## LaRuPbSi (space group P21/m), -1% uniaxial strain along [010]
PET-OMat-S (machine-learned potential) results
energy relative to the unstrained structure: 0.790 meV atom⁻¹
uniaxial stress σ (positive in tension): -1.131 GPa

## ordered Hg0.4Cd0.6S0.8Te0.2 (space group #160), ε_biax = +2.25% in the (10-10) plane
PBEsol results
energy relative to the unstrained structure: 5.516 meV atom⁻¹
mean biaxial stress (tension positive): 1.612 GPa

## orthorhombic S2Si, ε_biax = -1.5% in the (010) plane
PBEsol+D3 results
remark: doubtful: it relaxed to a cell whose proportions differ from the given one's by over 8%
energy relative to the unstrained structure: 2.327 meV atom⁻¹
mean biaxial stress (tension positive): -0.961 GPa

## O7SrTi3 (space group #11), uniaxial strain ε = +2% along [100]
rigid-ion Morse (force field) results
energy relative to the unstrained structure: 2.053 meV atom⁻¹
uniaxial stress σ (positive in tension): 2.581 GPa

## Pb4CdS3Se2 (space group R3m), +1.5% biaxial strain in the (11-20) plane, other dimensions held
r2SCAN results
energy relative to the unstrained structure: 4.253 meV atom⁻¹
mean biaxial stress (tension positive): 1.753 GPa

## GaIn5P4Sb2 (space group #8), ε_biax = -0.8% in the (001) plane
PBEsol results
energy relative to the unstrained structure: 1.096 meV atom⁻¹
mean biaxial stress (tension positive): -0.792 GPa

## ZnWO4 (space group P2/c), +2% uniaxial strain along [001], other dimensions held
SevenNet-0 (machine-learned potential) results
energy relative to the unstrained structure: 3.477 meV atom⁻¹
uniaxial stress σ (positive in tension): 4.756 GPa

## B-O5Ta2, uniaxial strain ε = +1.5% along [100]
TM results
energy relative to the unstrained structure: 1.920 meV atom⁻¹
uniaxial stress σ (positive in tension): 3.634 GPa

## enstatite (MgO3Si), shear strain of +3% between the [010] and [001] directions
r2SCAN results
energy relative to the unstrained structure: 2.389 meV atom⁻¹
τ: 2.453 GPa

## MoNb2V3 (space group #166), ε_biax = -3% in the (0001) plane
mBEEF results
energy relative to the unstrained structure: 26.46 meV atom⁻¹
mean biaxial stress (tension positive): -9.411 GPa

## AlAsHf2Ni2 (space group #122), under uniaxial strain of +2% in the [001] direction, other dimensions fixed
r2SCAN results
energy relative to the unstrained structure: 5.023 meV atom⁻¹
uniaxial stress σ (positive in tension): 4.702 GPa

## PdSn4 (space group #68), (001) plane strained biaxially by +3%, remaining dimensions unchanged
PET-OMAD-S (machine-learned potential) results
energy relative to the unstrained structure: 17.00 meV atom⁻¹
mean biaxial stress (tension positive): 3.568 GPa

## CoIr2Zr4 (space group #166), ε_biax = -1% in the (0001) plane
PET-OMat-S (machine-learned potential) results
energy relative to the unstrained structure: 1.710 meV atom⁻¹
mean biaxial stress (tension positive): -1.414 GPa

## Ti4MoCu3 (space group P4/mmm), -0.8% uniaxial strain along [100]
MACE-MPA-0 (machine-learned potential) results
energy relative to the unstrained structure: 0.267 meV atom⁻¹
uniaxial stress σ (positive in tension): -0.706 GPa

## weberite-type Gd3NbO7 (space group #20), shear strain of +4.5% between the [010] and [100] directions
SevenNet-0+D3(BJ) (machine-learned potential) results
energy relative to the unstrained structure: 5.190 meV atom⁻¹
τ: 2.675 GPa

## Br2ISn (space group #12), (001) plane strained biaxially by -3%, remaining dimensions unchanged
MACE-MPA-0+D3(BJ) (machine-learned potential) results
energy relative to the unstrained structure: 5.983 meV atom⁻¹
mean biaxial stress (tension positive): -0.840 GPa

## Ag4Au2NiPt (space group #6), ε_biax = +1.5% in the (001) plane
CHGNet 0.3.0 (machine-learned potential) results
energy relative to the unstrained structure: 3.196 meV atom⁻¹
mean biaxial stress (tension positive): 1.710 GPa

## Ge2TeS3 (space group C2), +1% uniaxial strain along [010]
PET-OMat-S+D3(BJ) (machine-learned potential) results
energy relative to the unstrained structure: 0.190 meV atom⁻¹
uniaxial stress σ (positive in tension): 0.235 GPa

## NTa (space group #189), shear strain of +3.6% between the [1-100] and [11-20] directions
PET-OMAD-S (machine-learned potential) results
energy relative to the unstrained structure: 6.658 meV atom⁻¹
τ: 5.120 GPa

## Te4Ti3 (space group #148), ε_biax = +1% in the (0001) plane
HISS+SOC results
energy relative to the unstrained structure: 0.791 meV atom⁻¹
mean biaxial stress (tension positive): 0.473 GPa

## Mn3Sn2 (space group #62), shear strain of +5.4% between the [100] and [010] directions
HSE06 results
remark: doubtful
energy relative to the unstrained structure: 6.956 meV atom⁻¹
τ: 2.042 GPa

## monoclinic FOSc, ε_biax = +2% in the (001) plane
PET-OMat-S+D3(BJ) (machine-learned potential) results
energy relative to the unstrained structure: 7.777 meV atom⁻¹
mean biaxial stress (tension positive): 5.158 GPa

## Cu2Pd4SiY (space group #166), (0001) plane strained biaxially by +1.5%, remaining dimensions unchanged
PET-OMat-S (machine-learned potential) results
energy relative to the unstrained structure: 6.363 meV atom⁻¹
mean biaxial stress (tension positive): 4.202 GPa

## cubic TiS2 (space group Fd-3m), +2% biaxial strain in the (110) plane, other dimensions held
LDA results
energy relative to the unstrained structure: 6.228 meV atom⁻¹
mean biaxial stress (tension positive): 2.657 GPa